DFT results

ordered Mg₀.₄Cd₀.₄Zn₀.₂S in #1, P1 order with 60% unlike pairs / DFT (PBEsol) / formation energy: -0.97 eV per atom
AgInTe₂ in #29 / DFT (r2SCAN) / formation energy: -0.31 eV per atom; vs experiment: AgInTe2 (I-42d): formation enthalpy -123 kJ/mol
NbB₃ in #166 / DFT (PBEsol) / formation energy: -0.53 eV per atom
Co₃Ni₃Cu in #8 / DFT (PBEsol) / formation energy: 0.04 eV per atom